Formula & Symmetry & Case & Method & Remark & Result \\
\hline
HF + GeH$_2$(SiH$_3$)$_2$ → GeHF(SiH$_3$)$_2$ + H$_2$ (in water) & - & 1 M undissociated species in pure water, implicit solvent only & r²SCAN-D4/SMD//B3LYP-D4 & checked against only a few measurements; the continuum hydrates HF too weakly & Gibbs energy of reaction at 25 °C -25.2 kJ/mol \\
Cu$_3$Al & No. 59 & interstitial Cu (Cu$_\text{i}$), with lattice parameters ordered a < b & RPBE + defect scattering theory & not checked against measurements; may not be converged with the cell's size; a host atom left its site as it relaxed; another form has nearly the same energy & residual resistivity in the dilute limit (averaged over directions) 5.43 μΩ cm per at.% \\